Formula  Case  Functional  Remark  Isotropic part of the ¹¹⁵In hyperfine interaction [MHz]  Anisotropic ¹¹⁵In hyperfine interaction constant b (A∥ = a + 2b) [MHz]
bixbyite indium(III) oxide  Zr–O complex (Zr_{In}–O_{i}), charge 0, spin 1/2, on the In site with 6 O at a mean 2.19 Å, about C1 symmetry, nucleus: In with 6 O at 2.13 to 2.27 Å, 3.11 Å from the atom with the most spin  DD-PBE0 on HSE06 geometries  this charge is never the stable one; the isotropic part lacks core polarization  -45.4  -1.24